DFT results

* amorphous Zr–Si–Hf–O (21 at.% Zr, 9.7 at.% Si, 2.7 at.% Hf and 66.7 at.% O): r2SCAN+rVV10 (remark: a learned potential made the glass; this method failed its lab check; its conductivities tend to be low) harmonic (Allen-Feldman) thermal conductivity at 600 K 1.03 W/mK